DFT results

[r²SCAN+U shifted to the HSE06 gap] Ce3NbO7 (Cmcm): refractive index at 589 nm (along a) = 2.21, refractive index at 589 nm (along b) = 2.22, refractive index at 589 nm (along c) = 2.28
[r²SCAN] Zn5Ge (Cmmm): electrons per atom (filled shells, Zn 3d) = 10, band centre from the Fermi level (filled shells, Zn 3d) = -7.91 eV, electrons per atom (filled shells, Ge 4s) = 1.9, band centre from the Fermi level (filled shells, Ge 4s) = -8.69 eV, electrons per atom (filled shells, Ge 4p) = 3.8, band centre from the Fermi level (filled shells, Ge 4p) = -3.97 eV
[HSE] KNa2PO3S (Cm): theoretical least direct gap = 5.68 eV, theoretical band gap with spin-orbit coupling = 5.41 eV
[r²SCAN+U+rVV10] Mn2ZrF8·6H2O (C2/c): elastic constant (C46) = -2.5 GPa
[r²SCAN] SrAl2SnSi (P3m1): nearest neighbours (Al–Si) = 2.56 Å, nearest neighbours (Al–Sn) = 2.69 Å, nearest neighbours (Sr–Si) = 3.22 Å
[r²SCAN] Ta2Nb3Ru3 (R3m): mean Bader basin volume (Ta) = 14.7 Å³, mean Bader basin volume (Nb) = 14.4 Å³, mean Bader basin volume (Ru) = 18.9 Å³
[r²SCAN+U+rVV10] Tl2BaMoBr8 (P2/m): formation energy = -1.19 eV/atom
[r²SCAN] ScPtP (Pnma) (remark: metallic, and in good metals electrons carry most of the heat): bulk over shear modulus = 2.25, longitudinal sound speed = 5.09 km/s, transverse sound speed = 2.69 km/s, mean sound speed = 3.00 km/s, Debye temperature = 356 K, minimum lattice thermal conductivity = 0.92 W/(m K)
[r²SCAN] Tl2CrTi2S6 (P-1): field gradient Vzz (Ti) = 1.74 ×10²¹ V/m², field gradient's asymmetry (Ti) = 0.88, quadrupole coupling size (Ti) = 10.4 MHz, highest NQR line (Ti) = 2.04 MHz
[r²SCAN] Ba2Rh3 (Cmce): interband ε2 (0.5 eV) = 60, interband ε2 (0.75 eV) = 47, interband ε2 (1 eV) = 33, interband ε2 (1.25 eV) = 21, interband ε2 (1.5 eV) = 17, interband ε2 (2 eV) = 16
[r²SCAN] BiGa2O2(AsO4) (C2/c): energy above hull = 70 meV/atom, cohesive energy = 4.43 eV/atom, density = 6.17 g/cm³, formation energy with spin-orbit coupling = -1.593 eV/atom
[r²SCAN] Cu3Mn4ThO12 (Im-3): Curie temperature = 530 K, mean field temperature = 622 K, Curie Weiss temperature = 622 K; vs experimental value: Curie temperature 450 K (CaCu3Mn4O12 type, approximate)
[r²SCAN] La2AgSn (P21/m): volume = 30.9 Å³/atom
[r²SCAN+rVV10] C12H15N3O (P-1): electron density of states mass = 6.3 m_e, effective density of conduction states at 300 K = 4e+20 per cm³, distance to the next conduction band = 0.15 eV, hole mass = 4.5 m_e, hole density of states mass = 3.8 m_e, effective density of valence states at 300 K = 1.9e+20 per cm³
[r²SCAN+rVV10] C6HN2OS4 (Fdd2): states at the Fermi level = 0.29 per eV per atom
[r²SCAN+rVV10] C17H12Cl2N2O2Pb (P-1): mean Bader charge (N) = -1.32 e, mean Bader charge (H) = 0.09 e, mean Bader charge (Pb) = 1.38 e, mean Bader charge (C) = 0.21 e, mean Bader charge (O) = -1.27 e, mean Bader charge (Cl) = -0.49 e